Calculated properties

At the r2SCAN+rVV10 level, the reaction N-H* + Ti(NMe2)4 → N-Ti(NMe2)3* + HNMe2 (first ligand exchange) on (10-10)-oriented GaN functionalized with a single NH₂ at every surface Ga site and a single H at every surface N site (slab area 0.99 nm² per cell) shows a length of the new Ti-N bond in the product of 1.91 Å.